Computed values

With HSE06 on r²SCAN geometries, we obtain for an In atom (bonded to 5 O at 2.01 to 2.28 Å) in InGaZnO4 (amorphous, low density, 5.53 g/cm³) (defect-free, quenched sample 4) (remark: such values missed their lab check, which had only other elements; a learned potential made the glass) a ¹¹⁵In C_Q of 331 MHz.